First-principles data

compound  symmetry  case  theory  remark  result
Ba2MnSe4  Fmmm  -3% uniaxial strain along [100]  DFT-PBEsol  not the ground state; doubtful: the average over energy may be far from the value at the Fermi level itself, and can even change the other way  mean density of states in a window of roughly ±0.4 eV centred on E_F 0.560 states/eV per atom
FePdCu2  I-4m2  spins 120° spiral  DFT (LDA)  -  mean density of states in a window of roughly ±0.4 eV centred on E_F 0.832 states/eV per atom; largest on-site spin moment 2.770 μB; energy relative to the FM-initialized state 73.07 meV per Fe atom